DFT results

At the HSE level, Hᵢ–Sc_Hf in polar orthorhombic hafnium oxide (#29) shows a binding energy E_b (E_F = E_v + E_g/2, positive if bound) of 0.44 eV, a binding energy E_b (n-type limit, E_F = E_c, positive if bound) of -0.02 eV and a binding energy E_b (neutral pair from neutral constituents, positive if bound) of 5.21 eV.